First-principles data

| Crystal | Symmetry | Method | Shear modulus μ [GPa] | Elastic modulus [GPa] |
|---|---|---|---|---|
| TiMnPt2 | P4/mmm | r²SCAN | 97 | 248 |
| Ca2(O2)F2 | Cmce | r²SCAN | 33 | 89 |
| tetragonal intermetallic Y₄Co₃Ga₁₆ | P4/mmm, no. 123 | r²SCAN | 65.5 | 160 |
| anti-Ruddlesden–Popper Ba₄As₂O | - | r²SCAN | 24 | 60 |
| hexagonal niobium aluminum carbide (Nb₄AlC₂) | P6₃/mmc, no. 194 | r²SCAN | 120 | 301 |
| cubic intermetallic Fe₃Co₄Ga | Im3̄m, no. 229 | r²SCAN | 114 | 288 |
| monoclinic palladium silver telluride (Pd₄AgTe) | P2₁/m, no. 11 | r²SCAN+rVV10 | 34 | 93 |
| Ti4TaRe | P4/mmm | r²SCAN | 42 | 116 |
| hexagonal zirconium nitride (Zr₃N) | P6₃22, no. 182 | r²SCAN | 65 | 170 |
| rhombohedral Li2 Mn1 O6 Te1 | R3, no. 146 | r²SCAN+U | 118 | 283 |
| cubic cesium aluminate | Fd3̄m, no. 227 | r²SCAN | 53 | 135 |
| Er2Zn(SeO4)2(TeO3)2 | P-1 | r²SCAN+U | 30 | 73 |